Calculated properties

## Mn adatom on Rh(110)
transition-state theory on r2SCAN+rVV10 with PBEsol's prefactor results
remark: this method missed its lab check on barriers; the slab's magnetism may be an artefact
rate constant k_hop(25 °C) per path, second easiest direction: 2.9e-09 s⁻¹
rate constant k_hop(100 °C) per path, second easiest direction: 4.9e-05 s⁻¹
rate constant k_hop(250 °C) per path, second easiest direction: 3.2 s⁻¹
rate constant k_hop(400 °C) per path, second easiest direction: 1500 s⁻¹

## a single Ni adatom on Cu(110)
transition-state theory on PBEsol with r2SCAN+rVV10's prefactor results
remark: the same calculation in r2SCAN+rVV10 missed its lab check on barriers
rate constant k_hop(25 °C) per path, second easiest direction: 2.9e-18 s⁻¹
rate constant k_hop(100 °C) per path, second easiest direction: 3.3e-12 s⁻¹
rate constant k_hop(250 °C) per path, second easiest direction: 2.7e-05 s⁻¹
rate constant k_hop(400 °C) per path, second easiest direction: 0.18 s⁻¹